{"compound": "Ni4Th3I", "space_group": "P-6m2", "method": "r2SCAN+rVV10", "area fraction of the dominant facet family in the Wulff shape [%]": 54, "Wulff shape elongation": 1}